Calculated properties

PBEsol+DMFT predicts that Nb$_2$TaTiN$_4$ [P4mm] (lattice parameters set to HfTaNb$_2$N$_4$ values) (remark: doubtful: differences from other cells or methods may come from unequal k-meshes, smearings or other settings) has a mass enhancement of the quasiparticles of 1.120.